First-principles data

| crystal | space group | case | method | remark | result |
|---|---|---|---|---|---|
| cubic PtMgBa2O6 | No. 225 | substitutional Zn on the Mg site (Zn_Mg), sublattice concentration 1/4 | DFT-HSE06 | doubtful: the cells may be in different spin or electronic states, so their differences needn't come from the stated change | energy of substitution 2.90 eV |
| rhombohedral NiPd4 | No. 166 | neutral Ni vacancy (V_Ni), supercell of 35 atoms, under palladium-rich conditions | DFT-r2SCAN | - | ΔEf 1.21 eV |
| orthorhombic MnZrGe | No. 62 | - | DFT-PBEsol | - | cell parameter a 6.607 Å; length of lattice vector b 3.702 Å; c-axis lattice parameter 7.704 Å; mass density 7.713 g/cm^3; mean distance to the closest neighbouring atom 2.535 Å; shortest interatomic distance 2.434 Å |
| orthorhombic Ga8AgCu3V2Zr2 | No. 42 | - | DFT-HSE06 | - | ΔEf -0.18 eV per atom |
| trigonal ZnCd5S2Se4 | No. 157 | neutral Se vacancy (V_Se) (site 1 of 2), pure-element reservoirs, 36-atom supercell | rMS-RPBEl | doubtful: it includes the strain energy of another functional's geometry | ΔEf 2.46 eV |
| orthorhombic PtMoTi3 | No. 63 | (001) face, 8.8 Å thick layer | r2SCAN+SOC | doubtful: it includes the strain energy of another functional's geometry | specific surface energy 2.26 J m⁻² |
| monoclinic Hg3ZnBeTe5 | No. 6 | - | LC-ωPBE | - | computed bandgap energy 5.18 eV |
| Sc2TiZn6 | P6/mmm | (10-10) surface, 19.2 Å film | DFT-r2SCAN | - | mean distance to the closest neighbouring atom 2.604 Å; separation of the film's two opposite outermost atomic planes 17.14 Å; shortest interatomic distance 2.444 Å |
| tetragonal CuNiPd | No. 107 | (110) face, 5.6 Å thick layer | vdW-DF-cx | - | net magnetic moment μ 0.29 μB/atom |
| trigonal Cd3Mg3STe5 | No. 156 | neutral Cd interstitial (Cd_i), pure-element reservoirs, 48-atom supercell | DFT (LDA) | doubtful: it includes the strain energy of another functional's geometry | ΔEf 1.18 eV |
| tetragonal GaIr5Mg2B2 | No. 127 | - | OFR2 | - | electronic density of states near the Fermi level (within about 0.4 eV) 0.291 states/eV per atom |
| AlCoIr2 | - | (11-20)-cut slab, ca. 8 Å thick, outermost aluminum exchanged for zinc | DFT-r2SCAN | - | electronic density of states near the Fermi level (within about 0.2 eV) 0.784 states/eV per atom; electron spin polarization in an energy window around EF -8.94 %; largest on-site spin moment 2.024 μ_B |
| cubic ZnCu3Te4 | No. 215 | - | BEEF-vdW | - | electronic density of states near the Fermi level (within about 0.4 eV) 0.600 states/eV per atom |
| TiPd | P4/mmm | (110) surface, 15.8 Å film | DFT-HSE06 | - | electronic density of states near the Fermi level (within about 0.2 eV) 1.012 states/eV per atom |
| tetragonal Zn3Mg2S5 | No. 119 | (100) face, 5.8 Å thick layer | DFT (LDA) | doubtful: it includes the strain energy of another functional's geometry | specific surface energy 0.80 J m⁻² |
| monoclinic W3Ta2S8Se2 | No. 8 | freestanding sheet, 1 layer thick | BEEF-vdW | - | E_vac − E_VBM 5.96 eV |
| W2Mo5CrN8 | P3m1 | P substituting for N (site 2 of 8), 12.5% P | WC | - | electronic density of states near the Fermi level (within about 0.4 eV) 0.473 states/eV per atom |
| monoclinic Ti3FeMnO8 | No. 8 | - | MACE-MPA-0 (machine-learned potential) | not the ground state | bulk elastic modulus 134 GPa |
| monoclinic rubidium tin trichloride (RbSnCl3) | No. 11 | (100) face, 22.0 Å thick layer | PBEsol+D3 | - | E_vac − E_CBM 2.43 eV |
| monoclinic Ga2In4Te3Se3 | No. 8 | - | HSE06+D3 | - | computed Eg (direct) 0.971 eV |
| La2Cu2Ga | P4/mbm | (101) surface, 3.5 Å film | DFT-r2SCAN | - | mean distance to the closest neighbouring atom 2.657 Å; separation of the film's two opposite outermost atomic planes 2.893 Å; shortest interatomic distance 2.466 Å |
| orthorhombic Ga2Pd2Ba3 | No. 71 | (100) face, 4.3 Å thick layer | WC | - | electronic density of states near the Fermi level (within about 0.2 eV) 0.737 states/eV per atom |
| monoclinic Ge3Sn3Si2 | No. 8 | - | DFT-r2SCAN | - | mean bond length at the Ge site for 4-fold coordination 2.587 Å |
| orthorhombic Ga2AlInSbAs3 | No. 25 | - | DFT-HSE06 | - | cell parameter a 4.163 Å; length of lattice vector b 4.163 Å; c-axis lattice parameter 11.83 Å; mass density 5.082 g/cm^3; mean distance to the closest neighbouring atom 2.521 Å; mean bond length at the Al site for 4-fold coordination 2.557 Å |